ordered BaAs$_{1.25}$P$_{1.75}$ (P1, no. 1) by hybrid DFT (HSE06) -> average nearest-neighbor distance around As (CN = 2) 2.316 Å
Al$_2$Na$_6$AsP$_3$ (Cm, no. 8) by DFT (r2SCAN) -> average nearest-neighbor distance around As (CN = 2) 2.512 Å, average nearest-neighbor distance around P (CN = 2) 2.412 Å
Sr4Au4AsP3 (Imm2) by DFT (PBEsol) -> average nearest-neighbor distance around As (CN = 2) 2.490 Å
Sn$_4$Sr$_4$As$_3$P (Cm, no. 8) by DFT (PBEsol) -> average nearest-neighbor distance around As (CN = 2) 2.507 Å, average nearest-neighbor distance around P (CN = 2) 2.407 Å